Calculated properties

orthorhombic TaNbP₂(010) slab in Pmm2, no. 25, 5.0 Å film / DFT (PBEsol) / γ_surf: 3.08 J m-2
KSbO3 in R-3, (10-11) surface, 13.6 Å film / r2SCAN meta-GGA / γ_surf: 0.73 J m-2